1. substitutional Zr at the Ir site 0.6 Å below the Si-terminated IrSi(011) surface, b < a < c setting, Zr relaxes off-site: rev-vdW-DF2 Zr height above the topmost atoms of the clean surface 0.32 Å, off-center displacement of Zr 0.96 Å, shortest Zr–Ir distance 2.64 Å, shortest Zr–Si distance 2.67 Å, Bader effective charge of Zr 1.46 e, largest host-lattice atomic displacement u_max 0.27 Å